Computed values

With DFT-PBE, we obtain for ScAuZn [Cmcm] a near-Fermi-level density of states (DOS, window half-width ≈ 0.2 eV) of 0.415 states/eV per atom.
With LAK, we obtain for VCoAg [Imm2] (+3% biaxial strain in the (001) plane) (remark: doubtful) a near-Fermi-level density of states (DOS, window half-width ≈ 0.2 eV) of 0.847 states/eV per atom and an average Fermi velocity of 2.021 10⁵ m/s.
Calculations on Hf4ZrN5 [R-3m] with DFT-PBE yield a near-Fermi-level density of states (DOS, window half-width ≈ 0.2 eV) of 0.303 states/eV per atom.
Calculations on HfPd [Pm-3m] with DFT-PBEsol yield a near-Fermi-level density of states (DOS, window half-width ≈ 0.2 eV) of 0.883 states/eV per atom and an average Fermi velocity of 5.732 10⁵ m/s.
Calculations on EuMg2Sb2 [P-3m1] (at a pressure of 6 GPa) with DFT (r2SCAN) (remark: doubtful) yield a near-Fermi-level density of states (DOS, window half-width ≈ 0.2 eV) of 0.204 states/eV per atom and a spin polarization P close to the Fermi level of 96.07 %.
Calculations on TaCrCN [R3m] with DFT-PBEsol (remark: doubtful) yield a near-Fermi-level density of states (DOS, window half-width ≈ 0.2 eV) of 0.265 states/eV per atom, an average Fermi velocity of 4.437 10⁵ m/s and a spin polarization P close to the Fermi level of -36.15 %.
With DFT-PBEsol, we obtain for TaWMoP3 [Amm2] (+2.4% uniaxial strain along [100], other dimensions held) a near-Fermi-level density of states (DOS, window half-width ≈ 0.2 eV) of 0.441 states/eV per atom, an E_strain of 12.30 meV per atom and a σ (uniaxial, tension positive) of 10.88 GPa.
Calculations on hexagonal NiSe [P63/mmc] with DFT (LDA) yield a near-Fermi-level density of states (DOS, window half-width ≈ 0.2 eV) of 0.629 states/eV per atom and an average Fermi velocity of 4.412 10⁵ m/s.
With DFT-PBEsol, we obtain for EuSrTi2O6 [I-42m] (+2% equibiaxial strain in (100)) (remark: doubtful) a near-Fermi-level density of states (DOS, window half-width ≈ 0.2 eV) of 0.603 states/eV per atom and a spin polarization P close to the Fermi level of 68.48 %.
With PBE+D3(BJ), we obtain for Hg2PI [P3m1] a near-Fermi-level density of states (DOS, window half-width ≈ 0.2 eV) of 0.065 states/eV per atom.
With DFT-PBE, we obtain for ScAlB4 [Pmmm] a near-Fermi-level density of states (DOS, window half-width ≈ 0.2 eV) of 0.237 states/eV per atom.
With DFT-PBEsol, we obtain for TaWTe4 [P-6m2] a near-Fermi-level density of states (DOS, window half-width ≈ 0.2 eV) of 0.541 states/eV per atom.